Calculated properties

Q: What does PBEsol give for NaBi₂ (Fd3̄m, no. 227)?
A: The atomic volume is 33 A^3/atom.

Task: estimate the PBE result for W₂Mo₂GeSi₇ (Pm, no. 6).
Answer: formation energy -0.4 eV atom⁻¹

Task: estimate the PBEsol result for La₂ScAlO₆ (I4/m, no. 87) (under uniaxial strain of +2% in the [100] direction).
Answer: atomic volume 12 A^3/atom

Task: estimate the HSE06@PBE result for Ga₂AlAs₂Sb (Cm, no. 8) (shear strain of +0.75% between the [001] and [010] directions).
Answer: theoretical energy gap 0.7 eV

Q: What does PBE give for Ni₂GeSi (Pmn2₁, no. 31)?
A: The a-axis length is 3.391 angstrom, the cell parameter along the b axis is 5.331 angstrom, the cell length c is 5.742 angstrom, the mass density is 6.979 g/cc, the mean nearest-neighbor separation is 2.323 angstrom and the shortest Ge–neighbor distance in the first coordination shell is 2.367 angstrom.

Q: What does PBE give for La₂MoAl₈ (P4/mmm, no. 123)?
A: The mass density is 4.199 g/cc, the mean nearest-neighbor separation is 2.895 angstrom, the a-axis length is 4.437 angstrom, the cell length c is 11.85 angstrom and the avg. NN distance at the Mo site (8 neighbors) is 2.624 angstrom.

Q: What does GW (G0W0 from PBE) give for BaTiO3 (Amm2) (at 2.5 GPa)?
A: The theoretical energy gap is 3.5 eV.
Measurements on BaTiO3 (P4mm) find a band gap of 3.2 eV (undoped).

Task: estimate the LDA result for CoNi₂Si₆ (Immm, no. 71) (remark: doubtful: it includes the strain energy of another functional's geometry).
Answer: formation energy -0.5 eV atom⁻¹